Simulation summary

Within rSCAN, hexagonal NaRb₂P (#194) is found to have an energy of formation of -0.33 eV/atom.

Within HSE06, rhombohedral Mn₂Sr₃O₈ (#166) is found to have an energy of formation of -2.19 eV/atom.

tetragonal AlNi₆Si (#123) was studied in r2SCAN, where its energy of formation equals -0.43 eV/atom.

Within PBEsol, hexagonal InMoTaC (#187) is found to have an energy of formation of -0.27 eV/atom.

MgTi2Ir3 (P4/mmm) was studied in vdW-DF3-opt2, where its energy of formation equals -0.79 eV/atom.

orthorhombic Mo₃Nb₂Ta (#38) was studied in HSE06, where its energy of formation equals -0.09 eV/atom.

Within r²SCAN+SOC, monoclinic Pt₂Sn₂S₇Te (#8) (remark: doubtful: it includes the strain energy of another functional's geometry) is found to have an energy of formation of -0.47 eV/atom.

monoclinic In₂PSb (#12) was studied in PBEsol, where its energy of formation equals -0.01 eV/atom.

trigonal Bi₂Sr₂Ba (#164) was studied in r2SCAN, where its energy of formation equals -1.14 eV/atom.

cubic CoFe₂ (#227) was studied in r2SCAN (remark: doubtful), where its energy of formation equals 0.23 eV/atom.

tetragonal Pd₆MgSc (#123) was studied in SOGGA, where its energy of formation equals -0.63 eV/atom.

Within SCAN+rVV10, rhombohedral Pt₃IrCa₂ (#166) is found to have an energy of formation of -0.97 eV/atom.

Within SevenNet-l3i5 (machine-learned potential), MgRuO4F (C2/m) is found to have an energy of formation of -1.53 eV/atom.

hexagonal SnHf₄PN₂ (#187) was studied in vdW-DF3-opt1, where its energy of formation equals -1.39 eV/atom.

Within r2SCAN, tetragonal Zn₂Ru₄HfGe (#123) is found to have an energy of formation of -0.32 eV/atom.

Within HSE06, triclinic K₂SrSiS₃Se (#1) is found to have an energy of formation of -1.41 eV/atom.